CaCoGa₄ in #63, substitutional Ge impurity at the Ga site (Ge_Ga) (4-fold site), 3.12% Ge by r²SCAN -> lattice constant a 4.061 Å, lattice constant b 15.56 Å, lattice constant c 6.489 Å, mean distance from the doped site to its 4 nearest neighbours 2.438 Å, change in volume per atom -0.135 %
AtCa₂Sb in #166, substitutional Br impurity at the At site (Br_At), 1 in 7 by r²SCAN -> lattice constant a 4.656 Å, lattice constant c 22.87 Å, mean distance from the doped site to its 6 nearest neighbours 3.455 Å, change in volume per atom -1.507 %
CuO₈W₂Y in #13 by r²SCAN -> lattice constant a 4.985 Å, lattice constant b 5.892 Å, lattice constant c 10.88 Å
β-Cl₃NY₂ by r²SCAN -> lattice constant a 15.78 Å, lattice constant b 3.826 Å, lattice constant c 10.53 Å, density 3.604 g/cm³, mean distance to the nearest neighbour 2.503 Å, β of the conventional cell 120.2 °